Computed values

Task: estimate the r²SCAN result for TiCrP (No. 189).
Answer: mean on site force constant (Ti) 173 N/m, mean on site force constant (Cr) 246 N/m and mean on site force constant (P) 247 N/m

Task: estimate the r²SCAN result for YPt4In4 (P63/mmc).
Answer: mean on site force constant (Y) 119 N/m, mean on site force constant (Pt) 110 N/m and mean on site force constant (In) 121 N/m

Task: estimate the r2SCAN+rVV10 result for SrCuBi (No. 194).
Answer: mean on site force constant (Sr) 56 N/m, mean on site force constant (Cu) 61 N/m and mean on site force constant (Bi) 106 N/m

Q: What does r²SCAN give for RhTe (P63/mmc)?
A: The mean on site force constant (Rh) is 92 N/m and the mean on site force constant (Te) is 130 N/m.

Q: What does r²SCAN give for TiTaAl (No. 194)?
A: The mean on site force constant (Ti) is 178 N/m, the mean on site force constant (Ta) is 200 N/m and the mean on site force constant (Al) is 154 N/m.

Q: What does r²SCAN give for hexagonal Nd(OH)$_3$?
A: The mean on site force constant (Nd) is 238 N/m, the mean on site force constant (O) is 362 N/m and the mean on site force constant (H) is 283 N/m.

Task: estimate the r²SCAN result for AgHg$_2$GaS$_4$ (No. 121).
Answer: mean on site force constant (Ag) 43 N/m, mean on site force constant (Hg) 65 N/m, mean on site force constant (Ga) 170 N/m and mean on site force constant (S) 128 N/m

Task: estimate the r²SCAN result for Sr$_2$GeAsN (No. 11).
Answer: mean on site force constant (Sr) 85 N/m, mean on site force constant (Ge) 201 N/m, mean on site force constant (As) 78 N/m and mean on site force constant (N) 155 N/m

Q: What does r2SCAN+U give for YMn₃Al₄O₁₂ (Im-3)?
A: The mean on site force constant (Y) is 167 N/m, the mean on site force constant (Mn) is 327 N/m, the mean on site force constant (Al) is 321 N/m and the mean on site force constant (O) is 257 N/m.

Q: What does r²SCAN give for AgCuIn2S4 (I-4)?
A: The mean on site force constant (Ag) is 47 N/m, the mean on site force constant (Cu) is 53 N/m, the mean on site force constant (In) is 151 N/m and the mean on site force constant (S) is 134 N/m.

Q: What does r²SCAN give for K$_2$MgV$_2$O$_7$ (No. 136)?
A: The mean on site force constant (K) is 37 N/m, the mean on site force constant (Mg) is 198 N/m, the mean on site force constant (V) is 829 N/m and the mean on site force constant (O) is 256 N/m.

Task: estimate the r2SCAN+rVV10 result for MnPS$_3$ (No. 148).
Answer: mean on site force constant (Mn) 67 N/m, mean on site force constant (P) 379 N/m and mean on site force constant (S) 152 N/m

Task: estimate the r²SCAN result for Ca$_2$HfSnN$_4$ (No. 10).
Answer: mean on site force constant (Ca) 150 N/m, mean on site force constant (Hf) 243 N/m, mean on site force constant (Sn) 239 N/m and mean on site force constant (N) 177 N/m

Q: What does r²SCAN give for Ca5Sn2P6 (Pbam)?
A: The mean on site force constant (Ca) is 69 N/m, the mean on site force constant (Sn) is 180 N/m and the mean on site force constant (P) is 107 N/m.

Task: estimate the r²SCAN result for Ba$_3$In(BO$_3$)$_3$ (No. 148).
Answer: mean on site force constant (Ba) 111 N/m, mean on site force constant (In) 259 N/m, mean on site force constant (B) 596 N/m and mean on site force constant (O) 285 N/m

Task: estimate the r²SCAN result for CaZn$_2$F$_6$ (No. 162).
Answer: mean on site force constant (Ca) 138 N/m, mean on site force constant (Zn) 187 N/m and mean on site force constant (F) 101 N/m

Task: estimate the r²SCAN result for TiFeRuSn (F-43m).
Answer: mean on site force constant (Ti) 157 N/m, mean on site force constant (Fe) 154 N/m, mean on site force constant (Ru) 228 N/m and mean on site force constant (Sn) 230 N/m

Q: What does r2SCAN+rVV10 give for BPS4 (I222)?
A: The mean on site force constant (B) is 246 N/m, the mean on site force constant (P) is 402 N/m and the mean on site force constant (S) is 194 N/m.

Task: estimate the r²SCAN result for weberite-type Ho$_3$TaO$_7$.
Answer: mean on site force constant (Ho) 224 N/m, mean on site force constant (Ta) 516 N/m and mean on site force constant (O) 207 N/m

Q: What does r2SCAN+rVV10 give for BaPdS2 (Cmcm)?
A: The mean on site force constant (Ba) is 60 N/m, the mean on site force constant (Pd) is 185 N/m and the mean on site force constant (S) is 111 N/m.

Task: estimate the r²SCAN result for Rh$_2$(SO$_4$)$_3$ (No. 148).
Answer: mean on site force constant (Rh) 483 N/m, mean on site force constant (S) 1146 N/m and mean on site force constant (O) 378 N/m

Q: What does r²SCAN give for DyNiB4 (I4/mmm)?
A: The mean on site force constant (Dy) is 141 N/m, the mean on site force constant (Ni) is 232 N/m and the mean on site force constant (B) is 287 N/m.

Task: estimate the r²SCAN result for YAl$_2$Ge$_2$ (No. 164).
Answer: mean on site force constant (Y) 90 N/m, mean on site force constant (Al) 108 N/m and mean on site force constant (Ge) 142 N/m

Q: What does r²SCAN give for AgCuSc$_2$O$_4$ (No. 187)?
A: The mean on site force constant (Ag) is 128 N/m, the mean on site force constant (Cu) is 171 N/m, the mean on site force constant (Sc) is 237 N/m and the mean on site force constant (O) is 205 N/m.

Q: What does r2SCAN+U give for CaLaBiFeO$_6$ (No. 7)?
A: The mean on site force constant (Ca) is 99 N/m, the mean on site force constant (La) is 166 N/m, the mean on site force constant (Bi) is 291 N/m, the mean on site force constant (Fe) is 202 N/m and the mean on site force constant (O) is 118 N/m.

Q: What does r²SCAN give for SrCeN$_2$ (No. 166)?
A: The mean on site force constant (Sr) is 104 N/m, the mean on site force constant (Ce) is 219 N/m and the mean on site force constant (N) is 90 N/m.

Q: What does r²SCAN give for Ba$_2$InO$_3$Cl (No. 129)?
A: The mean on site force constant (Ba) is 99 N/m, the mean on site force constant (In) is 274 N/m, the mean on site force constant (O) is 124 N/m and the mean on site force constant (Cl) is 49 N/m.

Q: What does r2SCAN+rVV10 give for TiO(IO$_3$)$_2$ (No. 36)?
A: The mean on site force constant (Ti) is 340 N/m, the mean on site force constant (I) is 576 N/m and the mean on site force constant (O) is 216 N/m.

Task: estimate the r²SCAN result for Ga$_2$GeO$_4$F$_2$ (No. 62).
Answer: mean on site force constant (Ga) 318 N/m, mean on site force constant (Ge) 567 N/m, mean on site force constant (O) 288 N/m and mean on site force constant (F) 147 N/m

Task: estimate the r²SCAN result for LiBeN (P21/c).
Answer: mean on site force constant (Li) 78 N/m, mean on site force constant (Be) 274 N/m and mean on site force constant (N) 304 N/m

Q: What does r2SCAN+rVV10 give for Ag$_2$MnP$_2$S$_6$ (No. 15)?
A: The mean on site force constant (Ag) is 61 N/m, the mean on site force constant (Mn) is 74 N/m, the mean on site force constant (P) is 356 N/m and the mean on site force constant (S) is 155 N/m.

Q: What does r²SCAN give for CrB (Cmcm)?
A: The mean on site force constant (Cr) is 286 N/m and the mean on site force constant (B) is 268 N/m.